Computed values

| Crystal | Symmetry | Theory | Highest Γ-point phonon frequency of the simulation cell [cm⁻¹] | ΔE_mix vs. I4/mmm Fr2PtH2 and I4/mmm Cs2PtH2 [meV atom⁻¹] |
|---|---|---|---|---|
| orthorhombic Pt2Cs3FrH4 | Amm2, no. 38 | GGA-PBEsol | 1976 | 0.444 |